Formula, Space group, Case, Functional, Remark, Solute–vacancy binding enthalpy at 0 K (positive when the pair is bound) [eV]
AlSc, "Pm-3m, No. 221", "vacancy-mediated migration of copper, on Sc's site, paired with a vacancy of Sc", PBEsol on r²SCAN geometries, not checked against measurements; may not be converged with the cell's size, 0.13